Calculated properties

1. Ta (Im-3m), randomly placed Ru atoms on Ta sites, 3.0 per 100 lattice sites: DFT-PBEsol smallest nearest-neighbour separation between ruthenium atoms 2.91 angstrom, minimum interatomic distance r_min for Ru-Ta pairs 2.73 angstrom, smallest nearest-neighbour separation between tantalum atoms 2.77 angstrom